compound & space group & system & functional & computed Eg^dir [eV] & measured \\
\hline
CuPt-ordered Ga2PAs & R3m & (11-20) surface, 6.0 Å film & PBE0@PBE & 1.935 & GaP0.5As0.5 (alloy, F-43m): smallest direct gap = 2.04 eV (polycrystal, 1e+17 carriers per cm³, 300 K, electroreflectance) \\
Cd2ZnSeTe2(010) surface & Imm2, orthorhombic & 6.5 Å thick film & PBE0@PBE & 2.675 & - \\